First-principles data

With binary-encounter-Bethe (BEB) theory on Hartree-Fock orbitals with an ωB97M-V threshold, we obtain for gaseous ZrF4(py) (name: tetrafluoro(pyridine)zirconium) (remark: not checked against measurements; Hartree-Fock's electronic state may differ from DFT's) a Maxwellian EII rate coefficient at kT_e = 2 eV of 1.5e-16 m³/s, a Maxwellian EII rate coefficient at kT_e = 3 eV of 1.5e-15 m³/s, a Maxwellian EII rate coefficient at kT_e = 5 eV of 1.3e-14 m³/s and a Maxwellian EII rate coefficient at kT_e = 10 eV of 8.5e-14 m³/s.

Calculations on gaseous Ti(SH)4 (name: tetrakis(sulfanyl)titanium) with binary-encounter-Bethe (BEB) theory on Hartree-Fock orbitals with an ωB97M-V threshold (remark: not checked against measurements; Hartree-Fock's electronic state may differ from DFT's) yield a Maxwellian EII rate coefficient at kT_e = 2 eV of 5.9e-16 m³/s, a Maxwellian EII rate coefficient at kT_e = 3 eV of 4.8e-15 m³/s, a Maxwellian EII rate coefficient at kT_e = 5 eV of 3e-14 m³/s and a Maxwellian EII rate coefficient at kT_e = 10 eV of 1.5e-13 m³/s.

With binary-encounter-Bethe (BEB) theory on Hartree-Fock orbitals with an ωB97M-V threshold, we obtain for gaseous Mo(NH2)2 (name: diamidomolybdenum) (remark: not checked against measurements; Hartree-Fock's electronic state may differ from DFT's) a Maxwellian EII rate coefficient at kT_e = 2 eV of 6.9e-16 m³/s, a Maxwellian EII rate coefficient at kT_e = 3 eV of 4e-15 m³/s, a Maxwellian EII rate coefficient at kT_e = 5 eV of 2e-14 m³/s and a Maxwellian EII rate coefficient at kT_e = 10 eV of 8.6e-14 m³/s.

Calculations on gaseous B(iPr)Cl2 (name: dichloro(isopropyl)borane) with binary-encounter-Bethe (BEB) theory on Hartree-Fock orbitals with an ωB97M-V threshold (remark: not checked against measurements) yield a Maxwellian EII rate coefficient at kT_e = 2 eV of 1.9e-16 m³/s, a Maxwellian EII rate coefficient at kT_e = 3 eV of 2.1e-15 m³/s, a Maxwellian EII rate coefficient at kT_e = 5 eV of 1.7e-14 m³/s and a Maxwellian EII rate coefficient at kT_e = 10 eV of 9.8e-14 m³/s.

With binary-encounter-Bethe (BEB) theory on Hartree-Fock orbitals with an ωB97M-V threshold, we obtain for gaseous Se(SiH3)Cl (name: chloro(silyl)selenium) (remark: not checked against measurements) a Maxwellian EII rate coefficient at kT_e = 2 eV of 3.9e-16 m³/s, a Maxwellian EII rate coefficient at kT_e = 3 eV of 2.9e-15 m³/s, a Maxwellian EII rate coefficient at kT_e = 5 eV of 1.8e-14 m³/s and a Maxwellian EII rate coefficient at kT_e = 10 eV of 8.9e-14 m³/s.

With binary-encounter-Bethe (BEB) theory on Hartree-Fock orbitals with an ωB97M-V threshold, we obtain for gaseous NiBr2 (name: nickel dibromide) (remark: not checked against measurements; Hartree-Fock's electronic state may differ from DFT's) a Maxwellian EII rate coefficient at kT_e = 2 eV of 2.7e-16 m³/s, a Maxwellian EII rate coefficient at kT_e = 3 eV of 2.5e-15 m³/s, a Maxwellian EII rate coefficient at kT_e = 5 eV of 1.6e-14 m³/s and a Maxwellian EII rate coefficient at kT_e = 10 eV of 8.1e-14 m³/s.

Calculations on gaseous As(SiMe3)Cl2 (name: dichloro(trimethylsilyl)arsine) with binary-encounter-Bethe (BEB) theory on Hartree-Fock orbitals with an ωB97M-V threshold (remark: not checked against measurements) yield a Maxwellian EII rate coefficient at kT_e = 2 eV of 5.6e-16 m³/s, a Maxwellian EII rate coefficient at kT_e = 3 eV of 4.4e-15 m³/s, a Maxwellian EII rate coefficient at kT_e = 5 eV of 2.9e-14 m³/s and a Maxwellian EII rate coefficient at kT_e = 10 eV of 1.5e-13 m³/s.

With binary-encounter-Bethe (BEB) theory on Hartree-Fock orbitals with an ωB97M-V threshold, we obtain for gaseous Ru(PH3) (name: (phosphine)ruthenium) (remark: not checked against measurements; Hartree-Fock's electronic state may differ from DFT's; a species has a lower, rearranged form) a Maxwellian EII rate coefficient at kT_e = 2 eV of 1.4e-15 m³/s, a Maxwellian EII rate coefficient at kT_e = 3 eV of 6.3e-15 m³/s, a Maxwellian EII rate coefficient at kT_e = 5 eV of 2.6e-14 m³/s and a Maxwellian EII rate coefficient at kT_e = 10 eV of 9.5e-14 m³/s.